V₃CN₂ in Amm2, no. 38 by MACE-MPA-0 (machine-learned potential) (remark: without LO-TO splitting) -> highest Γ-point phonon frequency 626 cm⁻¹
SnIn₄ in C2/m, no. 12 by r2SCAN -> calculated band gap 0.00 eV
SrTiIrIn in F-43m by N12 (remark: without LO-TO splitting) -> highest Γ-point phonon frequency 201 cm⁻¹
sphalerite ZnSe, +3% uniaxial strain along [001] by LDA -> lowest zone-center optical phonon frequency (negative if imaginary) 214.3 cm⁻¹
BaGa2Sn3 in P6/mmm by PBEsol (remark: without LO-TO splitting) -> highest Γ-point phonon frequency 151 cm⁻¹
ZnIn₂Hf in I4̄m2, no. 119 by PBEsol (remark: without LO-TO splitting) -> highest Γ-point phonon frequency 175 cm⁻¹
Sn₃Si₂Ge₄C₃ in Cm, no. 8 by HSE03 -> density of states within about 0.4 eV of the Fermi energy 0.031 states/eV per atom, mixing enthalpy with respect to R3m SnGe₂C and R3m SnSi₂C -35.30 meV per atom
Ir₂Sc₃Hf in Fmm2, no. 42, on the lattice of HfSc3Co2 by SevenNet-0 (machine-learned potential) -> lowest zone-center optical phonon frequency (negative if imaginary) 43.77 cm⁻¹